* Mg-doped tetragonal (P42/nmc) ZrO2 with Mg on 3.12% of cation sites and compensating vacancies on 1.56% of O sites, film constrained in plane to the (001) net of the polar phase, biaxially strained by 0%, own lowest-energy orientation, alloy modeled by one Zr31MgO63 SQS: r2SCAN+rVV10 mean net Bader charge of Mg 1.77 e, mean net Bader charge of Zr 2.69 e, mean net Bader charge of O -1.35 e